Computed values

Calculations on B on Al's site next to Y on Al's site in wurtzite AlN [P63mc] (charge +1, spin 1/2, about Cs symmetry, nucleus: Al with 4 N at 1.85 to 1.91 Å, 1.91 Å from the atom with the most spin, mean of 2 alike) with r2SCAN on HSE06 geometries (remark: the sign means little, as η is near 1) yield a ²⁷Al quadrupolar coupling constant of 4.69 MHz.